reaction Ni(iPr-dad)2* → Ni(iPr-dad)* + iPr-dad* on Ni/Si-terminated NiSi(111) precovered with 1.3 N(CH3)2 per nm², 1.54 nm² cell, iPr-dad: 1,4-diisopropyl-1,4-diazabutadiene by RPBE//rev-vdW-DF2 (remark: the barrier may be too high, as the path starts above the reactants' lowest state; any barrier to entering the layer is left out; DFT didn't follow the whole path) -> transition-state energy relative to the gas-phase reactant 2.26 eV
(CH₃)₃CNH₂* → CH₃C(CH₂)(CH₃)NH₂* + H* on Mo(110) precovered with 1.7 C₆H₆/nm², 1.75 nm² cell by r²SCAN+rVV10//rev-vdW-DF2 (remark: the same calculation in rev-vdW-DF2 missed its lab check on clean surfaces' barriers; any barrier to entering the layer is left out) -> transition-state energy relative to the gas-phase reactant -0.65 eV
the reaction Ir(EtCp)(CO)2* → Ir(EtCp)(CO)* + CO* on Ir(111) precovered with 1.9 (EtCp) per nm², 1.61 nm² cell by rev-vdW-DF2 (remark: this method missed its lab check on clean surfaces' barriers) -> transition-state energy relative to the gas-phase reactant -2.65 eV
elementary step CH₃CH₂OH* → CH₃CHOH* + H* on Ru(0001) precovered with 1.9 cyclopentadienyl groups per nm², 1.59 nm² cell by r²SCAN+rVV10//rev-vdW-DF2 (remark: the same calculation in rev-vdW-DF2 missed its lab check on clean surfaces' barriers; any barrier to entering the layer is left out) -> transition-state energy relative to the gas-phase reactant -0.13 eV
N₂H₄* → NH₂NH* + H* on Rh(111) precovered with 9.9 CO/nm², 1.01 nm² cell by r²SCAN+rVV10//rev-vdW-DF2 (remark: the same calculation in rev-vdW-DF2 missed its lab check on clean surfaces' barriers; any barrier to entering the layer is left out; the slab's lower magnetic state isn't used) -> transition-state energy relative to the gas-phase reactant -0.87 eV
the reaction Ti(N(CH3)2)3(Cp)* → Ti(N(CH3)2)2(Cp)* + N(CH3)2* on Si-terminated C54-TiSi2(111) precovered with 13.2 H per nm², 1.82 nm² cell by optB88-vdW//rev-vdW-DF2 (remark: the same calculation in rev-vdW-DF2 missed its lab check on clean surfaces' barriers; the surface itself rearranges; counts from the reactant's rearranged layer; the top may be too high, as its layer is in a higher form than the reactant's; the search may have missed a lower arrangement of the layer; may include a further rebuilding of the surface) -> transition-state energy relative to the gas-phase reactant 0.45 eV
the reaction Si2H6* → SiH3SiH2* + H* on Si-terminated TaSi2(10-12) precovered with 6.5 I per nm², 1.53 nm² cell by RPBE//rev-vdW-DF2 (remark: the surface itself rearranges; the layer rearranges into a higher form than its reference, and a lower one may exist; the search may have missed a lower arrangement of the layer; any barrier to entering the layer is left out) -> transition-state energy relative to the gas-phase reactant 2.14 eV
reaction Al(C₂H₅)₃* → Al(C₂H₅)₂* + C₂H₅* on the Al/Sc termination of Al₃Sc(111) precovered by Cl at 6.9 per nm², 1.16 nm² cell by r²SCAN+rVV10//rev-vdW-DF2 (remark: the same calculation in rev-vdW-DF2 missed its lab check on clean surfaces' barriers; the layer rearranges into a higher form than its reference, and a lower one may exist; any barrier to entering the layer is left out) -> transition-state energy relative to the gas-phase reactant -0.59 eV
Cl loss from SiH₃Cl* to give SiH₃* and Cl* on the Si-terminated (111) facet of NiSi₂ already carrying 15.6 Si adatoms per nm², 1.15 nm² cell by RPBE//rev-vdW-DF2 -> transition-state energy relative to the gas-phase reactant 1.10 eV, E_TS(covered) − E_TS(clean), both relative to the gas phase 0.19 eV
reaction MoH2Cp2* → MoHCp2* + H* on Si-terminated tetragonal MoSi2(112) precovered with 3.0 (Cp) per nm², 1.65 nm² cell by r²SCAN+rVV10//rev-vdW-DF2 (remark: the same calculation in rev-vdW-DF2 missed its lab check on clean surfaces' barriers; the search may have missed a lower arrangement of the layer; any barrier to entering the layer is left out) -> transition-state energy relative to the gas-phase reactant -0.35 eV